compound	space group	case	theory	remark	electron effective mass [electron masses]
BrINi	R3m	-	vdW-DF-C09	doubtful: the gap is so narrow that the bands may be inverted	1.80
AlGaInP3	Imm2	-	PW91	-	0.12
caesium silver indium chloride double perovskite	-	(001) in-plane biaxial strain of +4.5%	GGA-PBEsol	-	0.38
Cd3S4Zn	Pm	-	r2SCAN meta-GGA	-	0.17
Cd5S3Se2	R3m	-	GGA-PBE	-	0.09
BaCaO6Ti2	Amm2	at the lattice parameters of BaSrTi2O6	GGA-PBE	-	0.73
Sc3InN4	R-3m	-	GGA-PBE	-	0.44
akimotoite (magnesium metasilicate)	-	(0001) in-plane biaxial strain of -3%	mBJ	-	0.45
S2SeZn3	Cm	-2.4% [100] uniaxial strain	GGA-PBEsol	-	0.15
Hf2S8TiZr	I-42m	-	GGA-PBE	doubtful	0.48
CdCl2-type nickelous chloride	-	(0001) in-plane biaxial strain of -2%	PBE+D3(BJ)	doubtful	1.57
Cd5HgTe6	P3m1	-	BLYP	-	0.04
LuTlTe2	I4/mcm	-	vdW-DF-C09	-	0.26
Hf3ZrS5Se3	Cm	-	r²SCAN+D3(BJ)	-	0.58
GeO4Sn	P-42_1m	[001]–[110] shear strain: +4.5%	GGA-PBEsol	-	0.19
Al2AsP	Cc	-	PBE+D3(BJ)	doubtful	0.32